Computed values

With r2SCAN on HSE06 geometries, we obtain for a Mg-on-Hf substitution adjacent to a Nb-on-Hf substitution in baddeleyite-type HfO2 (charge -2, spin 1/2, about C1 symmetry, nucleus: O with 1 Nb at 1.92 Å, 1 Mg at 2.05 Å and 1 Hf at 2.08 Å, 1.92 Å from the atom with the most spin) a ¹⁷O CQ of 2.05 MHz and a Voronoi atomic spin population ρ of 0.029 electrons.